monoclinic AcCuIO6 [C2]; r2SCAN meta-GGA; Curie Weiss temperature 3.0 K
hexagonal gadolinium oxyselenide [P6_3/mmc]; r2SCAN meta-GGA; Curie Weiss temperature -30 K
monoclinic NbVSb4 [Cm]; r2SCAN meta-GGA (remark: With all its spins parallel, the crystal lies 1.0 meV per spin above this order in r2SCAN, which is far less than in the model. So its spins don't follow the model, and none of these values can be relied on); Curie Weiss temperature -129 K
SrMo3(BO3)4 [P1]; r2SCAN+U; Curie Weiss temperature -29 K
monoclinic LaFeC [C2/m]; r2SCAN meta-GGA; Curie Weiss temperature -964 K; magnon bandwidth 315 meV; fastest magnon speed 120 km/s; slowest magnon speed 74 km/s
orthorhombic Gd3OsO7 [Amm2]; r2SCAN meta-GGA; Curie Weiss temperature -43 K
monoclinic SrCuIrO6 [C2]; r2SCAN meta-GGA; Curie Weiss temperature -25 K
GdP7 [P21/c]; r2SCAN meta-GGA; Curie Weiss temperature -7.7 K
tetragonal Li6FeO4 [P4_2/nmc]; r2SCAN+U; Curie Weiss temperature -1.5 K
C20H18N4O15P2V4 [P-1]; r2SCAN+rVV10; Curie Weiss temperature -3.4 K
Rb3Nb2Br9 [P63/mmc]; r2SCAN+rVV10; Curie Weiss temperature 618 K
Li2CuO2 [Immm]; r2SCAN+U; Curie Weiss temperature 23 K
triclinic Cs4Fe2S5 [P-1]; r2SCAN meta-GGA; Curie Weiss temperature -1220 K
tetragonal Cu2NiSbS4 [I-42m]; r2SCAN meta-GGA; Curie Weiss temperature -86 K
tetragonal SrCr2PaO8 [I-4m2]; r2SCAN+U; Curie Weiss temperature -12 K
hexagonal ScZrGe [P-62m]; r2SCAN meta-GGA (remark: With all its spins parallel, the crystal lies 23 meV per spin above this order in r2SCAN, which is far more than in the model. So its spins don't follow the model, and none of these values can be relied on); Curie Weiss temperature 232 K
tetragonal BaLaMgRuO6 [I-4]; r2SCAN meta-GGA; Curie Weiss temperature -169 K
monoclinic SrFeOS [P2_1/m]; r2SCAN meta-GGA; Curie Weiss temperature -230 K
Ni3(AsO4)2 [Cmce]; r2SCAN+U; Curie Weiss temperature -19 K
monoclinic CsBiFeCl6 [C2]; r2SCAN+U+rVV10; Curie Weiss temperature -0.76 K
rhombohedral Rb2TlNiF6 [R-3]; r2SCAN+U; Curie Weiss temperature -36 K
triclinic ScHfV2O6 [P1]; r2SCAN+U; Curie Weiss temperature 12 K
triclinic Li4TcO4 [P-1]; r2SCAN meta-GGA; Curie Weiss temperature -950 K
monoclinic LiLa2IrO6 [P2_1/c]; r2SCAN meta-GGA; Curie Weiss temperature 33 K
monoclinic SnMoF5 [C2/c]; r2SCAN+U; Curie Weiss temperature -16 K
triclinic chromium phosphate [P-1]; r2SCAN+U; Curie Weiss temperature 14 K
triclinic Gd3AuO6 [P-1]; r2SCAN meta-GGA; Curie Weiss temperature -20 K
triclinic NH4Fe(SO4)2·2H2O [P1]; r2SCAN+U+rVV10; Curie Weiss temperature -1.5 K
rhombohedral Sr2MnPdO6 [R-3m]; r2SCAN+U; Curie Weiss temperature -20 K
rhombohedral Ta3Nb4Co6 [R-3m]; r2SCAN meta-GGA; Curie Weiss temperature -125 K
C6H20CuN4O6 [P-1]; r2SCAN+rVV10; Curie Weiss temperature 0.22 K
monoclinic Ba2Mn3(SeO3)6 [P2_1/c]; r2SCAN+U; Curie Weiss temperature -2.4 K